Simulation summary

PW91 gives tetragonal Ge2HfO8Zr in I-4 a calculated band gap of 3.94 eV.